Calculated properties

amorphous multicomponent oxide with In, Ga and Zn cations in a mole ratio of 1:3:2, 17 O atoms (those within 4 Å of the defect) at an O vacancy holding one H (charge -1; as H on metal; the missing O was bonded to 2 Ga and 1 Zn; nearest metals Ga at 1.5 Å, Ga at 1.6 Å, Zn at 2.0 Å, Ga at 3.5 Å and Zn at 3.5 Å)
functional: r2SCAN meta-GGA
remark: not checked against measurements; a learned potential made the glass; metals trap two of the electrons, and in HSE06 such forms are almost never as stable as charge +1; without the cell's charged background, about 0.2 eV higher per unit of positive charge
mean initial-state O 1s core-level shift (CLS) in binding energy vs. the same atoms without the defect: -0.17 eV